Within RPBE//rev-vdW-DF2, the surface reaction Al(CH<sub>3</sub>)<sub>2</sub>Br_ads → Al(CH<sub>3</sub>)<sub>2</sub>_ads + Br_ads on single-crystal Mo(111) (remark: this method puts whole depositions too far uphill) is found to have a Δ<sub>r</sub>E for separately adsorbed species of -0.23 eV.
the surface reaction CH<sub>2</sub>NH_ads → CH<sub>2</sub>N_ads + H_ads on single-crystal Ru(10-11) was studied in optB88-vdW//rev-vdW-DF2 (remark: not checked against measurements), where its Δ<sub>r</sub>E for separately adsorbed species equals -0.27 eV.
Within optB88-vdW//r²SCAN+rVV10, the reaction [C2H3O2]* + Mo(PhEt)2 → [C2H3O2]Mo(PhEt)* + PhEt (Mo(PhEt)2 = bis(ethylbenzene)molybdenum) at a full inhibitor layer of acetic acid (bound by AcOH + OH* → C2H3O2* + H2O; 3.4 per nm²) on amorphous SiO<sub>2</sub> with 4.1 OH/nm² (surface cell area 1.45 nm²) (remark: not checked against measurements; one patch of a glass that a learned potential made; the slab has a lower form) is found to have a reaction energy from the separated reactants to the adsorbed products of -0.01 eV.
the reaction Ir(cod)* → Ir* + cod* on Ir(111) (cod: 1,5-cyclooctadiene) was studied in r²SCAN+rVV10//rev-vdW-DF2 (remark: this method puts whole depositions too far uphill), where its Δ<sub>r</sub>E for separately adsorbed species equals 1.34 eV.
the surface reaction CF<sub>3</sub>_ads → CF<sub>2</sub>_ads + F_ads on single-crystal Rh(111) was studied in r²SCAN+rVV10//rev-vdW-DF2 (remark: not checked against measurements; the slab's lower magnetic state isn't used), where its Δ<sub>r</sub>E for separately adsorbed species equals -0.21 eV.
Within rev-vdW-DF2//r²SCAN+rVV10, the reaction W-[C2H6Si]* + HfCl4 → W-HfCl3* + [C2H6Si]Cl* at a full inhibitor layer of dichlorodimethylsilane (bound by SiMe2Cl2 → SiC2H6* + 2 Cl*; 2.0 per nm²) on clean (110) surface of tungsten (surface cell area 1.48 nm²) (remark: not checked against measurements) is found to have a reaction energy from the separated reactants to the adsorbed products of 0.89 eV.
The reaction BuSH → SBu* + H* (by S-H scission, opening one of the surface's Si-Si bonds; BuSH = butanethiol) on Si(100)-(2×1) surface with one NH<sub>2</sub> and one H per dimer and all NH<sub>2</sub> groups aligned on one side of the row (surface cell area 1.18 nm²) was studied in r²SCAN+rVV10 (remark: not checked against measurements), where its reaction energy from the separated reactants to the adsorbed products equals -0.86 eV.